First-principles data

Formula	Symmetry	System	Theory	Remark	E_f [eV]
InGa6AlSb8	P1	neutral Sb vacancy (site 7 of 8), 32-atom cell, from the pure elements	DFT (PBEsol)	-	2.68
Cr3Cu2SbSe8	R-3m, #166	neutral vacant Cu site (Va_{Cu}), supercell size: 28 atoms, reference: pure elements	PET-OMat-S (machine-learned potential)	-	0.49
GeS4Se4Sn3	-	neutral vacant Se site (Va_{Se}) (site 1 of 4) in a sheet, supercell size: 36 atoms, reference: pure elements	DFT (PBEsol)	-	0.99
Mg3RhZn8	Cm, #8	neutral vacant Zn site (Va_{Zn}) (site 2 of 4), supercell size: 36 atoms, reference: pure elements	DFT (PBEsol)	-	0.73
SnSi7C2	Cm	neutral Si vacancy (site 2 of 7), 30-atom cell, from the pure elements	HSE06 hybrid DFT	doubtful: it includes the strain energy of another functional's geometry	2.62
GaNV3	Cmcm, #63	neutral vacant N site (Va_{N}), supercell size: 30 atoms, reference: pure elements	PET-OMAD-S (machine-learned potential)	-	4.01
AuBr7Cs2	I4/mmm, #139	neutral native Br interstitial (Br_{i}), supercell size: 30 atoms, reference: pure elements	r2SCAN meta-GGA	doubtful: the cell, or its vacuum, may be too small for this result	1.12
In7P3As4	Imm2	neutral As interstitial, 28-atom cell, from the pure elements	DFT-LDA	doubtful: it includes the strain energy of another functional's geometry	2.34
BaCl4Zn	Pbcn, #60	neutral vacant Cl site (Va_{Cl}) (site 1 of 2), supercell size: 24 atoms, reference: pure elements	SOGGA	doubtful: it includes the strain energy of another functional's geometry	3.79
Zn7S4Se3	R3	neutral Se-on-S antisite (site 1 of 2), 28-atom cell, from the pure elements	DFT-LDA	doubtful: it includes the strain energy of another functional's geometry	0.31
CoGe2Sr	R-3m, #166	neutral vacant Co site (Va_{Co}), supercell size: 32 atoms, reference: pure elements	r2SCAN+rVV10	doubtful: it includes the strain energy of another functional's geometry	0.55
MoS4V	-	neutral vacant S site (Va_{S}) (next to 2 Mo and 1 V) in a sheet, supercell size: 36 atoms, reference: pure elements	r2SCAN+SOC	-	2.38